According to transition-state theory on rev-vdW-DF2//r2SCAN+rVV10, the reaction O-H* + Ru(EtCp)2 → O-Ru(EtCp)* + EtCpH (Ru(EtCp)2 = bis(ethylcyclopentadienyl)ruthenium) at a full inhibitor layer of (dimethylamino)trimethylsilane (bound by SiMe3(NMe2) + H* → SiC3H9* + C2H7N; 2.5 per nm²), less one molecule per cell, on α-cristobalite SiO2(101) with 4.9 single silanols per nm² (1.63 nm² cell, gas at 10 Pa) (remark: not checked against measurements; the separated products may be too high; with estimated vibrations) has a Arrhenius activation energy of desorption of the gaseous product (250 °C) of 1.05 eV and a log10 of the rate constant of desorption of the gaseous product in s⁻¹ (250 °C) of 7.6.